Simulation summary

Task: estimate the TASK result for an O vacancy near the SiO$_2$/4H-SiC(11$\bar{2}$0) interface (distance to interface 2 = 2.2 Å, in a-SiO$_2$, Si coordination number 2) (remark: one site in one model; a metastable level in HSE06; not converged with the cell's size; the same calculation in HSE06 missed its lab check).
Answer: thermodynamic charge-state transition energy (+2/+1) measured from the valence band top of 4H-SiC 0.26 eV